DFT results

[DFT (r2SCAN)] CaIrPN (P4/nmm): abs(CQ) for Ir = 87.4 MHz, highest ν_NQR(Ir) = 43.7 MHz
[r2SCAN+rVV10] K4Os2OCl10 (I4/mmm): abs(CQ) for O = 0.280 MHz, highest ν_NQR(O) = 0.084 MHz
[DFT (r2SCAN)] NbPd14Au (P4/mmm): abs(CQ) for Au = 43.1 MHz, highest ν_NQR(Au) = 21.6 MHz
[r2SCAN+rVV10] BaOs2O8 (C2/m): abs(CQ) for Os = 225 MHz, highest ν_NQR(Os) = 124 MHz
[DFT (r2SCAN)] LuOsH5 (Cmcm): abs(CQ) for Os = 745 MHz, highest ν_NQR(Os) = 373 MHz
[r2SCAN+rVV10] La4SbAs2 (Cmcm): abs(CQ) for As = 10.0 MHz, highest ν_NQR(As) = 5.51 MHz
[DFT (r2SCAN)] SrIrIn6 (Pmma): abs(CQ) for Ir = 102 MHz, highest ν_NQR(Ir) = 55.1 MHz
[DFT (r2SCAN)] La5Pd2Au2 (Cmce): abs(CQ) for Au = 253 MHz, highest ν_NQR(Au) = 135 MHz
[DFT (r2SCAN)] PdCuAgAu (P4mm): abs(CQ) for Au = 45.5 MHz, highest ν_NQR(Au) = 22.7 MHz
[DFT (r2SCAN)] CrIrP (Pnma): abs(CQ) for Ir = 186 MHz, highest ν_NQR(Ir) = 104 MHz
[DFT (r2SCAN)] BaSrCa2Cu (P4/mmm): abs(CQ) for Sr = 59.0 MHz, highest ν_NQR(Sr) = 9.83 MHz, electric field gradient Vzz at Ca = -3.74 ×10²¹ V/m², η of the EFG at Ca = 0.01, abs(CQ) for Ca = 3.68 MHz, highest ν_NQR(Ca) = 0.790 MHz
[DFT (r2SCAN)] Sc4IrCu3 (P4/mmm): abs(CQ) for Ir = 20.0 MHz, highest ν_NQR(Ir) = 10.0 MHz
[DFT (r2SCAN)] MgIrIn4 (Pmma): abs(CQ) for Ir = 72.2 MHz, highest ν_NQR(Ir) = 38.6 MHz
[DFT (r2SCAN)] SrAu4In6 (I-42m): abs(CQ) for Au = 140 MHz, highest ν_NQR(Au) = 76.3 MHz
[DFT (r2SCAN)] HfTiFe2Ir2Al2 (P-4m2): abs(CQ) for Ir = 14.6 MHz, highest ν_NQR(Ir) = 7.57 MHz
[DFT (r2SCAN)] LaIrZn11 (C2/m): abs(CQ) for Ir = 74.3 MHz, highest ν_NQR(Ir) = 37.4 MHz